Al4NP3 [P-43m] by DFT (LDA) -> energy of formation -0.74 eV/atom
LiNi3Cu3Ge [Amm2] by DFT (r2SCAN) -> energy of formation -0.07 eV/atom
Al6BaHfNi4 [P6/mmm] by DFT (LDA) (remark: doubtful: it includes the strain energy of another functional's geometry) -> energy of formation -0.38 eV/atom
double perovskite MgO6Sr2W [I4/m] by DFT (PBEsol) -> energy of formation -2.87 eV/atom
B3CIr2 [Pmn21] by PW91 (remark: doubtful: it includes the strain energy of another functional's geometry) -> energy of formation 0.11 eV/atom
Ag2LiMg3Y3 [Amm2] by DFT (r2SCAN) -> energy of formation -0.07 eV/atom
WC-type CTa by DFT (r2SCAN) (remark: doubtful: it includes the strain energy of another functional's geometry) -> energy of formation -0.29 eV/atom; vs observed: CTa (Fm-3m): formation enthalpy = -143.09 kJ/mol (298 K)
anatase O2Ti by DFT (PBE) -> energy of formation -3.07 eV/atom; vs observed: formation enthalpy = -941.4 kJ/mol, or -3.252 eV/atom (anatase, 298 K)
Ge3Ru4Sn [R3] by DFT (PBE) (remark: doubtful: it includes the strain energy of another functional's geometry) -> energy of formation -0.15 eV/atom
α-NiS [P63/mmc], started as P63/mmc by DFT (PBE) -> energy of formation -0.28 eV/atom; vs observed: formation enthalpy = -92.8 kJ/mol (NiAs type, 298 K)
AgMo [Cmme] by DFT (PBE) -> energy of formation 0.26 eV/atom
rock-salt SnAs [Fm-3m] by DFT (LDA) -> energy of formation -0.06 eV/atom
LaPt2Ti [Fm-3m] by DFT (PBE) (remark: not the ground state) -> energy of formation -0.64 eV/atom
La2MgO6Ti [P4/mmm] by DFT (PBEsol) -> energy of formation -3.29 eV/atom
Zr2Ru2AsP [P-6] by DFT (LDA) -> energy of formation -1.05 eV/atom
C4TaZr3 [Pm-3m] by MACE-MPA-0 (machine-learned potential) -> energy of formation -0.83 eV/atom
Al3Ga2InN6 [Cm] by DFT (PBEsol) -> energy of formation -0.93 eV/atom
CGa6Zr2 [Fm-3m] by DFT (LDA) (remark: doubtful: it includes the strain energy of another functional's geometry) -> energy of formation 0.07 eV/atom
Cd3HgSe5Zn [Cm], Cm-ordered, unlike-pair fraction 67% by PET-OMAD-S (machine-learned potential) -> energy of formation -0.50 eV/atom
KO12Sr3V4 [P2] by PBE+U -> energy of formation -2.77 eV/atom
Cd3HgS3Se [Pm] by DFT (PBEsol) -> energy of formation -0.50 eV/atom
O3RuSr [Cmcm] by MACE-MPA-0 (machine-learned potential) -> energy of formation -1.89 eV/atom
CuS [C2/c] by DFT (PBEsol) -> energy of formation -0.18 eV/atom; vs observed: CuS (hexagonal, P63/mmc): formation enthalpy = -53 kJ/mol
Ag5Ba2LaSe6 [C2/m] by DFT (PBEsol) -> energy of formation -1.02 eV/atom
NbSe4Te4W3 [P3m1] by r²SCAN+rVV10 -> energy of formation -0.41 eV/atom
Bi6Se5Te [P3m1] by r²SCAN+rVV10 (remark: doubtful: it includes the strain energy of another functional's geometry) -> energy of formation -0.33 eV/atom
GeLaSc [I4/mmm] by DFT (PBEsol) -> energy of formation -0.74 eV/atom
In2GaAl3Sb6 [Cm] by DFT (PBE) -> energy of formation -0.13 eV/atom
IrP2Zn [R3m] by PET-OMat-S (machine-learned potential) -> energy of formation -0.15 eV/atom
AlFeNb [Cm] by DFT (PBE) -> energy of formation -0.32 eV/atom
VNbO4 [P-4m2] by DFT (PBE) (remark: doubtful: it includes the strain energy of another functional's geometry) -> energy of formation -2.34 eV/atom
AlB7P8 [Imm2] by PBE+D3(BJ) -> energy of formation 0.19 eV/atom